DFT results

Cs₂RbCo(CN)₆ (space group P2₁/c, No. 14)
functional: DFT-r2SCAN
electron density of states mass: 22 m_e
effective density of conduction states at 300 K: 2.6e+21 per cm³
distance to the next conduction band: 0.00 eV
hole density of states mass: 30 m_e
effective density of valence states at 300 K: 4.1e+21 per cm³
distance to the next valence band: 0.00 eV

SrIrGa₆ (space group P4/mmm, No. 123)
functional: DFT-r2SCAN
mean Bader basin volume (Sr): 19.0 Å³
mean Bader basin volume (Ir): 23.6 Å³
mean Bader basin volume (Ga): 18.6 Å³

La₄Co₃CrO₁₂ (space group P1̄, No. 2)
functional: r2SCAN+U
elastic constant (C24): -0.5 GPa
elastic constant (C25): -1.1 GPa
elastic constant (C26): -0.6 GPa
elastic constant (C34): -1.9 GPa
elastic constant (C35): 9.8 GPa
elastic constant (C36): 3.2 GPa

Tl₄Nb₂O₇ (space group P3̄m1, No. 164)
functional: r2SCAN+rVV10
theoretical least direct gap: 2.93 eV
theoretical band gap with spin-orbit coupling: 2.51 eV

SrMg4Si2 (space group P42/mnm)
functional: DFT-r2SCAN
colour CIELAB (L*): 80
colour CIELAB (a*): -1
colour CIELAB (b*): 1
colour CIELAB (C*): 1

Li₃AgH₄ (space group Pmn2₁, No. 31)
functional: DFT-r2SCAN
volume: 10.2 Å³/atom

SiTe₂ (space group Ibam, No. 72)
functional: r2SCAN+rVV10
electron effective mass: 0.39 m_e

SbPoCl (space group P3m1, No. 156)
functional: r2SCAN+SOC
valence spin splitting: 10 meV
valence spin splitting coefficient α: 0.86 eV Å
conduction spin splitting: 40 meV
conduction spin splitting coefficient α: 2.1 eV Å